Simulation summary

DFT-r2SCAN predicts that Rh2Ge in P63/mmc has a nearest neighbours (Rh–Ge) of 2.44 Å and a nearest neighbours (Rh–Rh) of 2.71 Å.
DFT-r2SCAN gives Pt3GaSi2 in P21/m a nearest neighbours (Pt–Si) of 2.39 Å and a nearest neighbours (Pt–Ga) of 2.51 Å.